Calculations on MgCdSn2P4 (#82) with r2SCAN yield a density of 4.09 g/cm³, an energy above competing phases of -1 meV/atom and a cohesive energy of 3.15 eV/atom.

With r2SCAN, we obtain for the (100) surface of Pr2Pt2In (P4/mbm) a work function of 3.69 eV.

With r2SCAN, we obtain for YPd5Al2(1 1 4) surface (#139) a surface energy of 1.57 J/m2.

With r2SCAN, we obtain for SrHfP2 (#166) a free path beyond which half of the heat is carried at 300 K by the Boltzmann equation in r2SCAN of 27.5 nm, a share of the heat-carrying phonons' scattering that is by four-phonon collisions at 300 K by the Boltzmann equation in r2SCAN of 8.1 % and a rise in the lattice thermal conductivity in r2SCAN at 300 K with one isotope of each element of 1.5 %.

Calculations on MgMn2Si2 (#139) with r2SCAN yield a formation energy of -0.17 eV/atom.

Calculations on Ag2CdGeTe4 (#82) with phonons at Γ and the response to a field (r2SCAN+rVV10) yield a static permittivity, as AMSET was given it of 13.9 and a polar phonon's effective energy of 16 meV.

With r2SCAN+rVV10, we obtain for IrSb2 (#14) a bulk modulus of 134 GPa.

Calculations on Ti3Si2 (#127) with r2SCAN yield a root-mean-square Fermi velocity of 3.07 10⁵ m/s, a plasma frequency along a of 2.91 eV, a plasma frequency along b of 2.91 eV and a plasma frequency along c of 4.33 eV.

Calculations on Zn5TeSe4 (#119) with strained cells' stresses (r2SCAN) yield a longitudinal modulus, as AMSET was given it of 100 GPa.

Calculations on CoNi2Sn4 (#12) with PBEsol yield a bulk modulus of 119 GPa.

Calculations on AuCu3-type ScIn3 (#221) with r2SCAN yield a density of 7.14 g/cm³, an energy above competing phases of -18 meV/atom, a cohesive energy of 3.20 eV/atom and a states at Fermi level of 0.52 per eV per atom.

With r2SCAN+rVV10, we obtain for the (0001) surface of TlSbF6 (R-3) a surface energy of 0.28 J/m2.